Calculated properties

r²SCAN run on U2Co21B6 [Fm-3m], isolated Mn solute atom (remark: it replaces Co) finished: heat of solution at saturation = -0.15 eV, change of volume = 2.5 Å³ per solute atom, solute moment = 3.5 μB
r²SCAN run on CaLa2Mg3 [P4/mmm], dilute W solute (remark: it replaces Mg) finished: heat of solution at saturation = 2.16 eV, change of volume = -16.2 Å³ per solute atom
r²SCAN run on perovskite CaRuO3, isolated Si solute atom (remark: it replaces Ru) finished: heat of solution at saturation = 1.73 eV, change of volume = -9.1 Å³ per solute atom
r²SCAN run on Ti3SiN [Cmcm], isolated Cu solute atom (remark: it replaces Si) finished: heat of solution at saturation = 0.05 eV, change of volume = 0.8 Å³ per solute atom
r²SCAN run on Cr5Ge3 [I4/mcm], isolated Sn solute atom (remark: it replaces Ge) finished: heat of solution at saturation = 0.76 eV, change of volume = 11.2 Å³ per solute atom
r²SCAN run on HfRhGa [P-62m], isolated Mo solute atom (remark: it replaces Rh) finished: heat of solution at saturation = 0.86 eV, change of volume = 2.9 Å³ per solute atom
r²SCAN run on tetragonal WSi2 [I4/mmm], isolated Au solute atom (remark: it replaces Si) finished: heat of solution at saturation = 2.41 eV, change of volume = 7.7 Å³ per solute atom
r²SCAN run on TiCoAs [Pnma], isolated Cu solute atom (remark: it replaces Co) finished: heat of solution at saturation = 0.70 eV, change of volume = 3.0 Å³ per solute atom